Compound & Space group & Case & Method & Remark & Result \\
\hline
BaIrIn4 & Pmma & r2SCAN structure, axes b < c < a & LAK & - & ballistic conductance per unit area across the (001) plane 0.198 ×10¹⁵ S/m²; ballistic conductance per unit area across the (100) plane 0.236 ×10¹⁵ S/m²; ballistic conductance per unit area across the (010) plane 0.311 ×10¹⁵ S/m²; ballistic conductance per unit area across the (110) plane 0.304 ×10¹⁵ S/m²; ballistic conductance per unit area across the (101) plane 0.231 ×10¹⁵ S/m²; ballistic conductance per unit area across the (011) plane 0.300 ×10¹⁵ S/m² \\
CH₃C(CH₂)N/θ-CuAl₂(001) (Al-terminated) & - & - & rev-vdW-DF2 & - & net Bader charge of the adsorbate -1.69 e; ΔΦ (after minus before adsorption) at one adsorbate per 1.46 nm² -0.30 eV; highest harmonic vibrational frequency of the adsorbate 3084 cm-1 \\
atomic H adsorbed on Si(100)-(2×1), with one OH and one H on each dimer, and every OH on the same side of the row & - & 0.85 adsorbates per nm² & rev-vdW-DF2//r2SCAN+rVV10 & not checked against measurements; a bond of the surface opens & adsorption energy (negative if bound) -1.33 eV; adsorption energy referenced to half a gas-phase H₂ molecule 1.10 eV \\
Ti on Ta's site in amorphous TaC & - & mean over sites & RPBE on r2SCAN geometries & not checked against measurements; a learned potential made the glass & formation energy of the substitutional atom, bulk Ti and Ta references -0.47 eV \\
SiH₂CH₃ on the silicon-terminated IrSi(011) surface, Miller index referred to axes b < a < c & - & - & RPBE//rev-vdW-DF2 & the same calculation in rev-vdW-DF2 missed its lab check & formation energy (gas-phase references: CH₄, SiH₄, H₂) -0.58 eV \\
the gas-phase dissociation SOF⁻ → SF + O⁻ & - & - & ωB97M-V//ωB97X-D3(BJ) & not checked against measurements & dissociation energy (T = 0 K) 5.24 eV \\
gaseous WF3⁻ & - & triplet, anion of: tungsten trifluoride & ωB97M-V//ωB97X-D3(BJ) & the singlet is spin-contaminated, so the true gap is probably about twice this & Eel(S = 0) − Eel(S = 1) 0.37 eV \\
amorphous InGaZnO₄ cooled from the melt at 270 K/ps & - & In atom (bonded to 5 O; 3.92 Å from the defect) at an O vacancy (charge 0; the missing O was bonded to 1 In and 2 Ga; nearest metals Ga at 1.7 Å, In at 2.0 Å, Ga at 2.1 Å, Ga at 3.0 Å and Zn at 3.3 Å) & r2SCAN & not checked against measurements; a learned potential made the glass; with the core hole its sign may differ & In 1s BE shift (initial state only) vs. mean In BE of the defect-free film -0.04 eV; initial-state In 1s core-level binding energy shift relative to the same atom in the defect-free structure -0.06 eV \\
TiN(111), with a full layer of O in the places of the next N, and H on one O in three & - & reaction H2 → H* + H*, 0.93 nm² cell, gas at 10 Pa & transition-state theory on r2SCAN+rVV10 & this method missed its lab check on barriers; the product can fall back, so it assumes a further step that takes 1 s; with estimated vibrations & log10 of net reaction events per site per second at 150 °C, disregarding competing reactions -29.0; log10 of net reaction events per site per second at 250 °C, disregarding competing reactions -23.0; log10 of net reaction events per site per second at 350 °C, disregarding competing reactions -20.8; log10 of net reaction events per site per second at 450 °C, disregarding competing reactions -19.4 \\
the gas-phase dissociative electron attachment e⁻ + SiH(OMe)3 → Si(OMe)3⁻ + H & - & - & r2SCAN-D4//ωB97X-D3(BJ) & not checked against measurements & Eth (thermochemical, 0 K) 2.67 eV \\
O vacancy with 2 added H atoms near the amorphous HfO₂/amorphous InGa₃Zn₂O₈ interface & - & a-HfO₂ side of interface 2, d = 0.1 Å & r2SCAN & one site in one model; one charge is only metastable; the passivant doesn't stay bonded at the defect; includes a wider rearrangement of the stack; the same calculation in HSE06 missed its lab check & (+4/+3) charge transition level above the VBM of amorphous InGa₃Zn₂O₈ 3.42 eV \\
bare W(110) surface & - & reaction C4H9* + NH3 → C4H10 + NH2* at a full inhibitor layer of butanethiol (bound by BuSH → C4H9* + S* + ½ H2; 2.7 per nm²), 1.48 nm² surface unit cell & r2SCAN+rVV10 & - & dTS(H–C) of the bond formed in the reaction 1.39 angstrom; N–H separation at the saddle point for the bond that breaks 1.31 angstrom; smallest of the 4 scissile carbon–tungsten bond distances at the transition state 2.43 angstrom; longest of the 4 scissile C–W bond lengths in the TS geometry 3.66 angstrom; TS imaginary frequency (lower bound) 1405 cm-1; zero-point correction to the activation energy measured from the separated reactants -0.02 eV \\
in-layer Co interstitial defect in free-standing ML 2H-WSe₂ & - & - & rev-vdW-DF2 & the same atoms are lower as another defect; not checked against measurements & q = 0 formation energy w.r.t. hcp Co 3.17 eV \\
NiAl (nickel monoaluminide) & Pm3̄m, #221 & bound Ar–vacancy pair, with the vacancy on the Ni site,, Ar coordinated by 8 Al and 6 Ni, vacancy formation energy included, Ar referenced to Ar gas and removed Ni to elemental Ni & PBEsol on rescaled r2SCAN geometries & not checked against measurements & solution energy without ZPE correction 7.81 eV; ΔE_sol (with r2SCAN ZPE correction) 7.84 eV \\
amorphous Al2O3 with 7.2 OH per nm² & - & reaction OH* + phenol → OPh* + H2O, 1.11 nm² cell, gas at 10 Pa & transition-state theory on ωB97M-V//r2SCAN+rVV10 & r2SCAN+rVV10 missed its lab check on sticking probabilities; one patch of a glass that a learned potential made; the slab has a lower form & log10 of the reverse rate constant in s⁻¹ at 250 °C 10.4; log10 of the reaction probability at 250 °C -1.4 \\
the reaction SiH3OCH(CH2N(CH3)2)(CH3)* → dmap* + SiH3* on Ni(111) & - & dmap: 1-dimethylamino-2-propoxide & rev-vdW-DF2 & this method missed its lab check; the path may rise further; it probably has a faster way to split; only an estimate, as no saddle converged; further bonds break past the saddle & activation barrier relative to the adsorbed reactant 0.19 eV; energy of the activated complex relative to the reactant in the gas phase -0.60 eV \\
bare Cu(111) & - & inhibitor layer of acetylacetone (enol) (bound by Hacac → C5H7O2* + ½ H2), 1.48 nm² cell & RPBE//r2SCAN+rVV10 & r2SCAN+rVV10 missed its lab check on layers' densities and losses & full-layer coverage, until sites run out or further molecules gain over 0.5 eV less than the first 2.7 molecules per nm² \\
gas-phase dissociative ionization e⁻ + NiMe → Ni⁺ + CH3 + 2 e⁻ & - & - & B2GP-PLYP-D3(BJ)//ωB97X-D3(BJ) & not checked against measurements; the double hybrid and the other functionals disagree; spin-contaminated & Eth (thermochemical, 0 K) 9.28 eV \\
MoO₂Br₂ + CH₃ → MoO₂Br + CH₃Br (abstraction, gas phase) & - & - & PBE0-D3(BJ)//ωB97X-D3(BJ) & the same calculation in ωB97M-V missed its lab check on transition metals' reaction enthalpies & heat of reaction ΔH at 298 K 58.6 kJ/mol \\
gas-phase dissociative electron attachment e⁻ + disilazane → SiH3NHSiH2⁻ + H & - & - & CCSD(T)//ωB97X-D3(BJ) & not checked against measurements & Eth (thermochemical, 0 K) 2.49 eV \\
β-Si₃N₄(0001) surface with 6.0 NH₂ and 6.0 NH groups per nm² & - & N atom (in C12H30HfN3; bonded to 2 C and Hf; accepting an H bond from N; one of 3 alike) of the adsorbed product of the step N-H* + Hf(NEt2)4 → N-Hf(NEt2)3* + HNEt2, adsorbate coverage of 0.67 per nm² & r2SCAN on r2SCAN+rVV10 geometries & the product may have lower forms & ground-state QTAIM charge of N -1.28 e; Q_Bader of N (final state, incl. core-hole charge) -1.20 e; screening electrons gained by the adsorbate with the core hole (Bader count, which overstates charge transfer) 0.16; highest minus lowest initial-state N 1s core-level shift (CLS) among like atoms 0.22 eV \\
monoclinic hafnium dioxide & P2₁/c, #14 & Fe interstitial (Feᵢ), charge 0, spin 1, about C1 symmetry, nucleus: Hf with 7 O at 2.10 to 2.24 Å and 1 Fe at 2.73 Å, 2.73 Å from the atom with the most spin & DD-PBE0 on HSE06 geometries & - & Voronoi spin population of the atom -0.139 electrons \\
tetragonal P42/nmc HfO₂ with Ba substituting 6.25% of the cation sites and charge-compensating vacancies on 3.12% of the O sites & - & epitaxially strained to the (001) plane of the polar phase at +2% biaxial strain, in its own lowest-energy orientation, single Hf₃₀Ba₂O₆₂ SQS & r2SCAN+rVV10 & not checked against measurements; the tetragonal cell is distorted, and is tetragonal only on average & average high-frequency dielectric constant ε∞ 4.62 \\
the gas-phase dissociation MgCp(SH)⁺ → MgCp⁺ + SH & - & - & ωB97M-V//ωB97X-D3(BJ) & not checked against measurements & dissociation energy (T = 0 K) 1.53 eV \\
bare Ru(0001) & - & ordered monolayer of the phosphonic acid C6H7O3P (R-PO(OH)2 → RPO3* + H2, R = phenyl), 3.97 molecules per nm², 2 per cell & BEEF-vdW on rev-vdW-DF2 geometries & not checked against measurements & per-molecule reaction energy ΔEr (from the uncoated surface and gaseous reactant, ΔEr < 0 favorable) -1.81 eV; bare-substrate work function 5.24 eV \\
F-covered Pt(111) (3.7 F atoms per nm² on the terrace) & - & etch step *PtF2 + *F → PtF3(g) (the Pt is an adatom, and takes F from the terrace), surface unit cell of 1.07 nm² & RPBE//r2SCAN+rVV10 & not checked against measurements; its electronic state is in doubt & activation energy barrier 0.80 eV; ETS − E_products(ads) 1.23 eV \\
oxygen vacancy in amorphous In–Ga–Zn–O (In:Ga:Zn = 1:3:6) & - & - & HISS & a learned potential made the glass; not checked against measurements & σ over samples of E(+2/0), each charge state at its most stable site 0.15 eV \\
methyl-functionalized amorphous SiO₂ (model of SiOCH) with 2.8 Si-CH₃/nm² and 1.4 OH/nm² & - & reaction O-H* + Ru(PhEt)(Et-chd) → O-Ru(PhEt)(Et-chd·H)* (Ru(PhEt)(Et-chd) = (1-ethyl-1,4-cyclohexadiene)(ethylbenzene)ruthenium) at a full inhibitor layer of (dimethylamino)trimethylsilane (bound by SiMe3(NMe2) + H* → SiC3H9* + C2H7N; 0.7 per nm²), 1.45 nm² surface unit cell & ωB97M-V//r2SCAN+rVV10 & not checked against measurements; a spectator ligand has slipped on or left its metal; crowded by its periodic images; one patch of a glass that a learned potential made; the slab may have a lower form & activation barrier relative to the adsorbed state 2.39 eV \\
bare Mo(110) surface & - & reaction RuCpEt(CO)2 → Ru(C5H5)(CO)2* + Et* (RuCpEt(CO)2 = dicarbonyl(cyclopentadienyl)(ethyl)ruthenium), supercell area 1.12 nm², p_gas = 10 Pa & transition-state theory on optB88-vdW//r2SCAN+rVV10 & r2SCAN+rVV10 missed its lab check on sticking probabilities; with estimated vibrations & log10 of net reaction events per site per second at 150 °C, disregarding competing reactions 4.2; log10 of net reaction events per site per second at 250 °C, disregarding competing reactions 4.2; log10 of net reaction events per site per second at 350 °C, disregarding competing reactions 4.1; log10 of net reaction events per site per second at 450 °C, disregarding competing reactions 4.1 \\
pristine Co(0001) & - & surface Co atom (bonded to 9 Co, and to O of the adsorbate; 0.2 Å above the adsorbate-free surface's top heavy atom) beside intact adsorbed HCOOH, adsorbate coverage of 1.19 per nm² & r2SCAN ΔSCF on r2SCAN+rVV10 geometries & its calibration, in a metal, may not carry over; about the mean of a spin-split line & Co 2p3/2 XPS peak position on a Fermi-referenced binding-energy scale calibrated with one measured line 778.28 eV \\
amorphous SiOCN with 11% H (modelled as Si40O40N18C10H14) & - & reaction Si-C + HF → Si-F + H-C of one molecule with one Si-C bond, at one 1.84 Å bond picked as typical, with the attacked Si bonded to 1 O and 3 C, and the leaving C to 2 H and 2 Si at angles of 105°, 109° and 114° to the bond & rev-vdW-DF2 on r2SCAN+rVV10 geometries & not checked against measurements; the glass is a bond-switching model & energy of the unreacted molecule adjacent to the bond vs. the isolated molecule and guest-free glass 0.62 eV \\
the reaction 3 Rh(acac)3(g) + 8 SiH2I2(g) → Rh3Si4(s) + 4 SiI4(g) + 9 CH3CCH(g) + 9 CH2CO(g) + 7/2 H2(g) + 9 H2O(g) & - & acac: acetylacetonate & rev-vdW-DF2 & this method missed its lab check, putting depositions too far uphill & electronic contribution to the reaction energy 22.49 eV; reaction Gibbs energy at 200 °C with all gaseous species at partial pressures of 1 bar 2.82 eV; reaction Gibbs energy at 300 °C with all gaseous species at partial pressures of 1 bar -0.94 eV; reaction Gibbs energy at 400 °C with all gaseous species at partial pressures of 1 bar -4.66 eV \\